First-principles data

Calculations on the recoil ejection of GeF2 from the surface of bare p(2×2) buckled-dimer (100) surface of germanium modified by adding 6.3 HF per square nanometer (kick along the outward normal to the group GeF2 as a whole, which has 2 Ge-Ge bonds to the surface and whose Ge lies 3.38 Å below the highest atom, 1.28 nm² cell at 0 K, one trajectory after a recoil of 3.928 eV) with r2SCAN molecular dynamics yield a normal translational energy of GeF2 at t = 20.8 fs of 3.25 eV, a normal translational energy of GeF2 at t = 43.3 fs of 2.04 eV, a normal translational energy of GeF2 at t = 76.3 fs of 0.81 eV, a normal translational energy of GeF2 at t = 142.3 fs of 0.14 eV, a normal translational energy of GeF2 at t = 239.8 fs of 0.23 eV and a normal translational energy of GeF2 at t = 314.8 fs of 0.26 eV.